Calculated properties

| Crystal | Space group | Case | lab value | Theory | Remark | Result |
|---|---|---|---|---|---|---|
| CuMnF4 | Cmmm | - | - | PBE+U | - | largest atomic spin magnetic moment 4.610 μB |
| CuAs2 | Pnnm | - | - | DFT-r2SCAN | - | theoretical electronic band gap 0.00 eV |
| W2AlN3 | P3m1 | - | - | PET-OMAD-S (machine-learned potential) | - | elastic stiffness coefficient c44 53.00 GPa |
| alpha-GaAsO4 | P3_121 | +1.5% (11-20) biaxial strain | - | DFT-PBE | - | theoretical electronic band gap 3.01 eV |
| MnAs | Pnma | -1.5% (001) biaxial strain | unstrained MnAs (P63/mmc): density 6.18 g/cm³ | DFT-PBEsol | - | lattice parameter a 5.339 angstrom; lattice parameter b 3.322 angstrom; unit cell dimension c 6.045 angstrom; volumetric mass density 8.045 g/cc; mean nearest-neighbour (NN) spacing 2.326 angstrom; minimum first-shell distance around As 2.326 angstrom |
| Al2BiSb | P-4m2 | - | - | PET-MAD-S 1.6 (machine-learned potential) | - | atomic volume 30.9 Å³/atom |
| Ru3Pt | Imm2 | - | - | DFT-PBE | - | mean density of states in a window of roughly ±0.2 eV centred on EF 1.051 states/eV per atom; ⟨vF⟩ 4.003 10⁵ m/s |
| PbZr3O4F6 | Fm-3m | at 4 gigapascals | - | DFT-PBEsol | - | atomic volume 11.3 Å³/atom |
| SnGe3O8 | Pmmm | +1.5% biaxial strain in the (001) plane | - | PET-MAD-S 1.6 (machine-learned potential) | - | atomic volume 10.3 Å³/atom |
| SrBaZr2O6 | P4/mmm | - | - | SevenNet-0 (machine-learned potential) | - | ΔEf -3.25 eV atom⁻¹ |
| In4Ga4S3Se5 | P3m1 | - | - | r²SCAN+D3(BJ) | - | harmonic average of the effective mass of holes over crystal directions 0.326 m_e |
| Zr3Sc | Pm-3m | - | - | DFT-PBE | - | lattice parameter a 4.531 angstrom; volumetric mass density 5.688 g/cc; mean nearest-neighbour (NN) spacing 3.204 angstrom; minimum first-shell distance around Sc 3.204 angstrom; first-shell Sc bond distance (max.) 3.204 angstrom |
| ScMnNi4In2 | R-3m | +1.5% (0001) biaxial strain | - | DFT-PBE | - | lattice parameter a 4.432 angstrom; unit cell dimension c 21.21 angstrom; volumetric mass density 7.792 g/cc; mean nearest-neighbour (NN) spacing 2.600 angstrom; minimum first-shell distance around Ni 2.564 angstrom; first-shell Ni bond distance (max.) 3.212 angstrom |
| MgEu2CdP3 | C2/m | - | - | PBE+U | - | ΔEf -0.86 eV atom⁻¹ |
| Ni2Pt2GeSi3 | Pm | at 10 GPa | - | DFT-r2SCAN | - | mean density of states in a window of roughly ±0.4 eV centred on EF 0.248 states/eV per atom |
| AuGaSSe | R3m | - | - | DFT-PBEsol | - | mean density of states in a window of roughly ±0.2 eV centred on EF 0.419 states/eV per atom; ⟨vF⟩ 6.192 10⁵ m/s |
| hexagonal close-packed Nb | - | - | - | PET-OMat-S (machine-learned potential) | - | minimum optical phonon frequency ω_min at the Γ point (imaginary modes negative) -75.03 cm⁻¹ |
| ordered ZnSe0.5Te0.5 | P3m1 | at 2 gigapascals | - | DFT-PBEsol | - | minimum optical phonon frequency ω_min at the Γ point (imaginary modes negative) 38.49 cm⁻¹ |
| Co4NiSi10 | R-3m | +2.4% biaxial strain in the (10-10) plane | - | GFN1-xTB (tight binding) | - | energy difference ΔE with respect to the unstrained lattice 8.484 meV/atom; mean in-plane stress (negative in compression) 3.855 GPa |
| zinc blende Si0.5Ge0.5 | - | +2.4% (110) biaxial strain | - | Tersoff (force field) | - | minimum optical phonon frequency ω_min at the Γ point (imaginary modes negative) 418.5 cm⁻¹ |
| zinc blende AlP | F-43m | - | smallest direct gap 3.58 eV (zincblende, 300 K) | PBE0@PBE | - | theoretical lowest direct bandgap 4.640 eV |
| LiNbO3 | Pm-3m | - | LiNbO3 (R3c): formation enthalpy -1338 kJ/mol | DFT-PBE | - | ΔEf -2.45 eV atom⁻¹ |
| MoTe2 | - | sheet | - | DFT-PBEsol | - | ionisation energy 4.93 eV |
| ordered Sn0.25Si0.75 | Fmm2 | under uniaxial strain of +2% in the [001] direction | - | DFT-PBEsol | - | atomic volume 24.7 Å³/atom |
| Sn2Pt2S7Se | Cm | under uniaxial strain of -1.5% in the [100] direction | - | PBE+D3(BJ) | - | effective mass of electrons 0.43 m_e |
| WS2 | - | 2D form, +1% in-plane biaxial strain | - | Stillinger-Weber (force field) | - | minimum optical phonon frequency ω_min at the Γ point (imaginary modes negative) 276.4 cm⁻¹ |
| B2AlP2As | P3m1 | +2.4% uniaxial strain along [0001] | - | DFT-PBEsol | doubtful: the gap is so narrow that the bands may be crossed or inverted | theoretical electronic band gap 0.09 eV |
| MgCu2Se2 | P-4m2 | - | - | PET-MAD-S 1.6 (machine-learned potential) | - | Hill shear modulus 26.25 GPa; VRH-averaged elastic modulus E 69.38 GPa; elastic stiffness coefficient c11 104.2 GPa; elastic stiffness coefficient c12 47.15 GPa; elastic stiffness coefficient c13 51.04 GPa; elastic stiffness coefficient c33 80.50 GPa |
| In5AlSb4As2 | Cm | - | - | PET-OMAD-S (machine-learned potential) | - | ΔEf -0.11 eV atom⁻¹ |
| CaCuFe4O8 | R3m | - | - | PET-OMat-S (machine-learned potential) | - | atomic volume 11.7 Å³/atom |
| Ba2AgSb | Fm-3m | +0.5% biaxial strain in the (110) plane | - | PBE+D3(BJ) | - | atomic volume 35.2 Å³/atom |
| wurtzite ZnSe | - | +2% (0001) biaxial strain | - | DFT-PBEsol | - | minimum optical phonon frequency ω_min at the Γ point (imaginary modes negative) 48.63 cm⁻¹ |